First-principles data

Formula & Space group & System & Method & Remark & Result \\
\hline
Ga2SnBi2 & I4/mmm, No. 139 & - & DFT-PBEsol & without LO-TO splitting & top zone-centre optical mode 169 cm^-1 \\
TiAl2 & Pmmn, No. 59 & (010) surface, thickness t = 9.4 Å & DFT-PBEsol & - & density of states within about 0.2 eV of the Fermi energy 0.827 states/eV per atom \\
Ba3In2O5Cl2 & I4/mmm, No. 139 & neutral Cl vacancy (V_Cl), 24-site supercell, all Δμ = 0 relative to the elemental phases & DFT-PBEsol & - & formation energy 3.88 eV \\
MnNiSe3 & R-3, No. 148 & - & DFT (LDA) & not the ground state & net magnetization 0.42 μB/atom \\
KLa2TaO6 & R3, No. 146 & Ti atom occupying a Ta lattice site (Ti_Ta), 1/4 substitution & optB88-vdW & - & net magnetic moment of the simulation cell (spin only) 1 Bohr magnetons; largest single-site spin moment (m_max) 0.264 Bohr magnetons \\
VOF & Pnma & (100) surface, 10.5 Å film & MS1 & - & largest single-site spin moment (m_max) 1.926 Bohr magnetons \\
TaNbNi2Si2 & Pmn2_1, No. 31 & - & SevenNet-l3i5 (machine-learned potential) & - & isotropic shear modulus μ (Hill approximation) 78.98 GPa; Hill Young's modulus EH 210.3 GPa; maximum phonon frequency at Γ (simulation cell) 392.1 cm^-1; mixing enthalpy with respect to Pnma NbNiSi and Pnma TaNiSi -2.049 meV per atom; Poisson's ratio from the Hill-averaged bulk and shear moduli 0.332; aggregate compressional wave velocity VP 5.866 km s⁻¹ \\
YSc2N3 & P-3m1, No. 164 & neutral Y vacancy (V_Y), 24-atom host supercell & DFT-r2SCAN & - & density of states within about 0.4 eV of the Fermi energy 0.362 states/eV per atom \\